{"formula": "Sc4C2F", "sg": "R-3m", "xc": "r²SCAN", "logarithmic derivative of the magnetic moment with respect to volume": 0.82, "bulk modulus −V(∂P/∂V) [GPa]": 93.4}
{"formula": "CrNb4S8", "sg": "P63/mmc", "xc": "r²SCAN", "logarithmic derivative of the magnetic moment with respect to volume": 1.34, "bulk modulus −V(∂P/∂V) [GPa]": 79.8}
{"formula": "Sc6HfZr2", "sg": "C2/m", "xc": "r²SCAN", "logarithmic derivative of the magnetic moment with respect to volume": 0.67, "bulk modulus −V(∂P/∂V) [GPa]": 66.9}
{"formula": "WFeCo2", "sg": "P4/mmm", "xc": "r²SCAN", "logarithmic derivative of the magnetic moment with respect to volume": 1.17, "bulk modulus −V(∂P/∂V) [GPa]": 266}
{"formula": "CoTa2Se6", "sg": "P-1", "xc": "r2SCAN+rVV10", "logarithmic derivative of the magnetic moment with respect to volume": -0.01, "bulk modulus −V(∂P/∂V) [GPa]": 30.5}
{"formula": "BaFe2AsP", "sg": "I4mm", "xc": "r²SCAN", "logarithmic derivative of the magnetic moment with respect to volume": 0.64, "bulk modulus −V(∂P/∂V) [GPa]": 61.7}
{"formula": "rhombohedral B13N2", "xc": "r²SCAN", "logarithmic derivative of the magnetic moment with respect to volume": 0.42, "bulk modulus −V(∂P/∂V) [GPa]": 249, "experimental value": "bulk modulus 200 GPa (rhombohedral, 300 K, pressure derivative fixed at 4, diamond anvil cell XRD)"}
{"formula": "Cr3Pt12Al", "sg": "P4/mmm", "xc": "r²SCAN", "logarithmic derivative of the magnetic moment with respect to volume": 0.86, "bulk modulus −V(∂P/∂V) [GPa]": 240}